Computed values

When MoWIr2Co4 [Amm2, orthorhombic] (superlattice with 1/1 periodicity) is calculated with r²SCAN, the average nearest-neighbor distance around Mo (CN = 12) is 2.628 Å.

We ran r²SCAN on MoPt2Pd2 [C2/m, monoclinic] and found that its average nearest-neighbor distance around Mo (CN = 12) is 2.759 Å.